First-principles data

gaseous Zn(nBu), name: butylzinc | binary-encounter-Bethe (BEB) theory on G0W0 levels//ωB97X-D3(BJ) (remark: not checked against measurements) | total electron impact ionisation cross-section at 8 eV: 0.185 Å² | total electron impact ionisation cross-section at 10 eV: 0.582 Å² | total electron impact ionisation cross-section at 12 eV: 1.18 Å² | total electron impact ionisation cross-section at 15 eV: 2.92 Å² | total electron impact ionisation cross-section at 20 eV: 6.17 Å² | total electron impact ionisation cross-section at 30 eV: 10.8 Å²
amorphous SiOCN with 11% H (modelled as Si40O40N18C10H14), reaction Si-O + HCl → Si-Cl + H-O of one molecule with one Si-O bond, lowest found in a search over such bonds | rev-vdW-DF2 on r2SCAN+rVV10 geometries (remark: barely checked against measurements; the glass is a bond-switching model; probably about 0.2 eV too low, to judge by coupled cluster on molecules) | TS energy (relative to the isolated molecule and bare glass): 0.38 eV
hydroxylated wurtzite ZnO(0001) (5.6 bridging OH/nm²), surface O atom (bonded to 2 Zn, and to Sn of the adsorbate; 0.2 Å above the adsorbate-free surface's top heavy atom) beside the adsorbed product of the step O-H* + Sn(iPr)(NMe2)3 → O-Sn(iPr)(NMe2)2* + HNMe2, coverage 0.92 per nm² | PBEsol ΔSCF on r2SCAN+rVV10 geometries (remark: its lab check passed, but had no case like this; the slab has an unscreened polarization field; the slab's own field lowers the top's lines by roughly 0.2 eV against the substrate's; the product may have lower forms) | binding energy Eb of the oxygen 1s level with respect to the vacuum level of the surface without adsorbates (calibrated to one measured line): 532.51 eV | oxygen 1s core-electron binding energy shift (ΔCEBE) from the same level in the substrate: -1.02 eV
zinc-blende GaAs in F-43m, No. 216, nitrogen–hydrogen complex (N_{As}–H_{i}), net spin 1 μB at charge 0 and 0 μB at charge -1, in a metastable form at charge 0 | HISS | generalised configuration coordinate offset ΔQ between the 0 and -1 charge states: 11.47 amu^½ Å | ΔR_max between charge states 0 and -1: 1.18 Å
4H-SiC, nitrogen–oxygen complex (N_{C}–O_{C}), on the hexagonal site of C and the quasi-cubic site of C, net spin 1 μB at charge 0 and 0 μB at charge -1, in a metastable form at charge 0 | r2SCAN meta-GGA (remark: one charge is never the lowest (negative U); it has rearranged away from the named sites; this method missed its lab check) | (0/-) level relative to the valence band maximum: 2.35 eV | (0/-) level's depth below the conduction band minimum: 0.25 eV
GaInZnO4 in R3m, No. 160, nitrogen replacing oxygen, ordered model, (3 Ga + 1 Zn)-coordinated O site, charge -1, no free-carrier scattering, 1e20 defects/cm³ | PBEsol (partly with r2SCAN force constants) + T-matrix and Boltzmann transport (remark: the same calculation in r2SCAN missed its lab check on dopants that give free carriers; the defect's scattering is probably a little low; the real, disordered material conducts heat much less well) | phonon thermal conductivity parallel to the c-axis at T = 300 K: 16.1 W/m·K
amorphous In-Ga oxide (In:Ga = 2:1), O atom (bonded to 1 In and 2 Ga at 1.88 to 2.14 Å), defect-free, quenched sample 7 | HSE06 on r2SCAN geometries (remark: such values missed their lab check; a learned potential made the glass) | ¹⁷O NMR quadrupolar coupling parameter C_Q: 5.94 MHz
(10-10) facet of LaCl3, reaction La(C2H5)* + Cl* + C2H6(g) → La(C2H5)2* + HCl(g) at a top La atom (originally bonded to 8 Cl), 1.96 nm² cell | RPBE//r2SCAN+rVV10 (remark: not checked against measurements) | reaction energy of ligand uptake: 3.04 eV
In-for-P substitution near the interface of pseudomorphic In0.5Ga0.5As on InP(001), 2.1 Å into the InP from interface 1, at a site bonded to 4 In | r2SCAN meta-GGA (remark: one site in one model; shallow levels aren't counted) | charge state stable throughout the band gap of In0.5Ga0.5As: 0.00 e
amorphous In-Ga-Zn oxide (In:Ga:Zn = 1:1:2), O atom (bonded to 2 Ga and 1 Zn; 2.60 Å from the defect) at interstitial H (charge +1; as a hydroxyl; nearest metals Ga at 2.5 Å, In at 2.6 Å, In at 2.7 Å, Ga at 2.9 Å and Zn at 3.0 Å) | HSE06 on r2SCAN geometries (remark: such values missed their lab check; a learned potential made the glass) | ¹⁷O NMR quadrupolar coupling parameter C_Q: 5.19 MHz
gas-phase dissociation W(C2Me2)(CO)5⁻ (in loosely held pieces) → W(CO)5⁻ + MeC≡CMe, C2Me2: 2-butyne | ωB97M-V//ωB97X-D3(BJ) (remark: not checked against measurements) | E_diss at 0 K: 0.09 eV
Al8SbAs7 in F-43m, No. 216, interstitial nitrogen atom, an ordered alloy | HSE06 hybrid DFT | shortest N–As separation, defect charge +1: 1.81 Å | shortest N–As separation, defect charge 0: 1.81 Å | shortest N–Al separation, defect charge -1: 1.78 Å | shortest N–Al separation, defect charge -3: 1.90 Å
near-interface Sn_Ga in an a-Al2O3/a-InGa3Zn2O8 stack, 2.2 Å into the amorphous InGa3Zn2O8 from interface 1, at a site bonded to 4 O, Fermi level at the VBM of amorphous InGa3Zn2O8, against grey Sn and α-Ga | HSE06 hybrid DFT (remark: one site in one model; a hybrid's energy for a metal is a doubtful reference; not checked against measurements) | formation energy of the +1 charge state: -1.46 eV
reaction Ir(hfac)(CO)2(g) + CH3OH(g) + 7/2 O2(g) → Ir(s) + 3 CF2O(g) + 3 CO2(g) + 2 CO(g) + 3/2 H2(g) + H2O(g), hfac: hexafluoroacetylacetonate | optB88-vdW//rev-vdW-DF2 (remark: this method missed its lab check, putting depositions too far uphill) | reaction energy without zero-point or thermal corrections: -12.53 eV | ΔrG at 200 °C, pi = 1 bar for every gas: -16.43 eV | ΔrG at 300 °C, pi = 1 bar for every gas: -17.14 eV | ΔrG at 400 °C, pi = 1 bar for every gas: -17.85 eV
Mo3Al in Pm-3n, dissolved Pd, rich limits set by the pure elements or spontaneous vacancies, ignoring other compounds | PBEsol on r2SCAN geometries (remark: the same calculation in r2SCAN missed its lab check; this route is in doubt) | Q (V_Mo mechanism, equilibrium, Mo-rich, from the most stable site): 6.35 eV | Al-rich equilibrium activation enthalpy of diffusion via V_Mo, with its most stable site as the zero of energy: 5.45 eV
monoclinic Ga2O3, mercury replacing gallium, charge +1, spin 1, on the Ga site with 6 O at a mean 2.00 Å, about Cs symmetry | HSE06 hybrid DFT | total net spin on gallium atoms: -0.01 electrons | total net spin on mercury atoms: 0.41 electrons | total net spin on oxygen atoms: 1.60 electrons
hexagonal 2H-MoSe2 (P63/mmc) with Mo sites 4.17% occupied by Ru (6.7×10²⁰ dopants/cm³), bulk layered crystal, periodic array of neutral dopants, at the undoped r2SCAN+rVV10 lattice, site symmetry mm2, no spin-orbit coupling | TASK on r2SCAN+rVV10 geometries (remark: not checked against measurements; another form is close in energy, and other methods may prefer it) | average energy of the resonant Ru d level in the conduction band (VBM = 0): 1.78 eV | lowest energy of the ruthenium d level in the conduction band, referenced to the top of the valence band: 1.56 eV | upper limit of the conduction-band Ru d level above the valence band maximum (VBM): 2.09 eV | filling fraction of the Ru d band within the conduction band: 0.0 % | Ru site-projected character of the CB-resonant Ru d state: 33 %
Mo(110) bearing 0.5 ML O at threefold hollow sites in a (2×1) arrangement, band of the antisymmetric C-H stretch of CH3 bonded to Si (6 modes per cell) at the reacting site after the step SiMe3(NMe2) → SiMe3* + NMe2*, 1.1 nm² cell | DFT (PBEsol) (remark: the product may have lower forms) | mean length of the bonds involved in the stretch: 1.103 Å
excess Ir atom in non-crystalline Ta2O5, charge +1, Fermi level at mid-gap, mean over cells' lowest sites | DD-PBE0 on r2SCAN geometries (remark: not checked against measurements; a learned potential made the glass) | solution energy relative to a free Ir atom: -4.40 eV
rhombohedral TiBaO3 in R3m, No. 160, lanthanum replacing barium | HSE06 hybrid DFT | shortest La–O separation, defect charge +1: 2.53 Å | off-center distance of the La dopant, charge state +1: 0.13 Å | shortest La–O separation, defect charge 0: 2.52 Å | off-center distance of the La dopant, charge state 0: 0.18 Å
MgO(100) (initially clean) + 11.4 HBr(ads) per nm², 1.41 nm² cell | rev-vdW-DF2//r2SCAN+rVV10 (remark: a rebuilt layer, which a real surface needn't reach) | change in vacuum level on surface modification, aligned to the potential in the slab interior: 2.87 eV
gas-phase dissociation Mn(OH)(hfac) → Mn(hfac) + OH, hfac: hexafluoroacetylacetonato | ωB97M-V//ωB97X-D3(BJ) (remark: not checked against measurements) | bond dissociation energy at 0 K: 4.39 eV
diamond cubic Si, indium–tellurium complex (In_{Si}–Te_{Si}), net spin 0 μB at charge +1 and 1 μB at charge 0 | HSE06 + one-dimensional multiphonon theory (remark: depends on the cell's size; from an extrapolated curve; near or past the s-wave limit, so it only shows fast capture; such values missed their lab check badly, and real capture can be far faster) | direct MPE electron capture cross section at 300 K (initial charge +1): 3.5e-13 cm² | direct MPE electron capture cross section at 150 K (initial charge +1): 4.3e-13 cm² | direct MPE electron capture cross section at 450 K (initial charge +1): 2.8e-13 cm² | electron trapping coefficient at 300 K via direct multiphonon emission, trap charge state +1 prior to capture: 7.3e-06 cm³/s | local Arrhenius activation energy of the electron-capture cross-section σn at about 300 K, trap charge +1 before capture: -0.01 eV
reaction Co(tmeda)Cl2(g) + H2O(g) → Co(s) + tmeda(g) + 1/2 O2(g) + 2 HCl(g), tmeda: tetramethylethylenediamine | RPBE//rev-vdW-DF2 (remark: this method missed its lab check, putting depositions too far uphill) | reaction energy without zero-point or thermal corrections: 2.85 eV | ΔrG at 200 °C, pi = 1 bar for every gas: 1.64 eV | ΔrG at 300 °C, pi = 1 bar for every gas: 1.44 eV | ΔrG at 400 °C, pi = 1 bar for every gas: 1.24 eV
intermediate complex on the reactant side of the transition state for the gas-phase insertion MoO2Cl2 + GeH2 → MoO2(GeH2Cl)Cl, singlet | ωB97M-V//ωB97X-D3(BJ) (remark: not checked against measurements) | ΔH(298 K) relative to separated reactants: -80.2 kJ/mol
bare TiN(100), ordered monolayer of the carboxylic acid C12H24O3 (R-COOH → RCOO* + ½ H2, R = 11-hydroxyundecyl) | BEEF-vdW on rev-vdW-DF2 geometries (remark: not checked against measurements; a small difference, which magnifies errors) | differential reaction energy per molecule from 3.20 to 3.74 molecules/nm² (negative = favorable): -3.2 eV | differential reaction energy per molecule from 3.74 to 4.48 molecules/nm² (negative = favorable): -3.1 eV
O vacancy decorated with H and F near the interface of amorphous Al2O3 on amorphous SiO2, 0.6 Å into the amorphous Al2O3 from interface 1 | HSE06 hybrid DFT (remark: one site in one model; includes a wider rearrangement of the stack; this method missed its lab check) | E(+2/0) − EV, with EV of amorphous Al2O3: 3.12 eV
rearranged form of amorphous HfO2 with F, then modified (added HF: 0.8 per nm²), recoil ejection of OH from the surface, kick along the outward normal to the group OH as a whole, which has 2 O-Hf bonds to the surface and whose O lies 2.52 Å below the highest atom, 1.19 nm² cell at 0 K | r2SCAN molecular dynamics (remark: not checked against measurements; a learned potential made the glass; the threshold for a recoil of one of its atoms alone could be quite different) | recoil energy threshold: 10.7 eV | threshold recoil energy divided by the unrelaxed removal energy: 1.63
amorphous In-Ga-Zn oxide (In:Ga:Zn = 3:1:1), O atom (bonded to 2 In and 1 Ga at 1.85 to 2.14 Å), defect-free, quenched sample 5 | HSE06 on r2SCAN geometries (remark: such values missed their lab check; a learned potential made the glass) | ¹⁷O NMR quadrupolar coupling parameter C_Q: 5.36 MHz
interstitial O near the interface of Al2O3 on As-terminated In0.5Ga0.5As(001), 0.2 Å into the In0.5Ga0.5As from interface 1, the upper As-terminated (001) face of In0.5Ga0.5As against Al2O3, bonded to 1 Al + 1 As at charge +2, bonded to 1 Al + 1 As at charge 0 | HISS (remark: one site in one model; shallow levels aren't counted; includes a wider rearrangement of the stack) | charge state stable throughout the band gap of In0.5Ga0.5As: 0.00 e
A-La2O3, germanium–yttrium complex (Ge_{La}–Y_{La}), charge 0, spin 1/2, about Cs symmetry, nucleus: La with 7 O at 2.37 to 2.83 Å, 3.87 Å from the atom with the most spin, mean of 2 alike | DD-PBE0 on HSE06 geometries (remark: this charge is never the stable one) | spin-up minus spin-down electron count in the atom's Voronoi cell: 0.004 electrons
α-cristobalite SiO2(101) with 4.9 single silanols per nm², band of the antisymmetric Si-C stretch of CH3 bonded to Si (mixed with the motion of the slab's own bonds; rock of CH3 bonded to Si; 2 modes per cell) at the reacting site before the step O-SiMe3* + ZrCl4 → O-ZrCl3* + SiMe3Cl (earlier: SiMe3(NMe2) binds at O-H and loses NMe2 as HNMe2), 1.6 nm² cell | rev-vdW-DF2 (remark: such values missed their lab check in r2SCAN+rVV10; less sure, as it couples to atoms that were held) | intensity-weighted band center in the harmonic approximation: 671 1/cm